DFT results

SiH2I2 on an unpassivated rutile TiO2(110) surface, coverage 0.87 per nm², intact | r²SCAN+rVV10 (remark: at best metastable, as a reacted form is lower in r2SCAN+rVV10) | slab deformation energy 0.08 eV | deformation energy of the adsorbate 0.03 eV | adsorbate-surface interaction energy relative to the deformed fragments -1.01 eV | adsorption energy contribution from nonlocal vdW correlation -0.48 eV | change in zero-point vibrational energy on adsorption 0.01 eV | highest harmonic wavenumber of the adsorbate 2303 cm⁻¹